DFT results

- CoAg (space group No. 166), (10$\bar{1}$0) face, 5.4 Å thin film: BLYP (remark: doubtful: it includes the strain energy of another functional's geometry) surface energy σ 0.70 J/m²
- C (carbon) (space group No. 166), C$_\text{i}$[0] center, 36-atom supercell, referenced to the pure elements: SCC-DFTB+LJ (tight binding) (remark: doubtful: it includes the strain energy of another functional's geometry) ΔE$_{f}$ 8.08 eV
- IrPtGeSi (space group No. 31), (100) face, 5.4 Å thin film: PBEsol density of states within about 0.2 eV of the Fermi energy 0.419 states/eV per atom
- Li3Al2GaO6 (space group C2/m): MACE-MPA-0 (machine-learned potential) Hill shear modulus 137.9 GPa, VRH Young's modulus 330.8 GPa, ω$_{max}$(Γ) of the simulation cell 759.1 cm-1, excess enthalpy over a mechanical mixture of P4/mmm LiGaO$_{2}$ and P4/mmm LiAlO$_{2}$ 4.040 meV per atom
- NiS (nickel(II) sulfide), sheet: PBE density of states within about 0.4 eV of the Fermi energy 1.083 states/eV per atom
- Na3As-type lithium phosphide, (11$\bar{2}$0) face, 10.6 Å thin film: HSE06@PBE calculated VBM–CBM gap 1.62 eV
- InGaSb2 (space group Pmn21): PBE volume 33.2 Å³/atom
- Mg$_{2}$ZnO$_{3}$ (space group No. 139), (001) face, 6.3 Å thin film: rigid-ion Morse (force field) surface energy σ 1.10 J/m²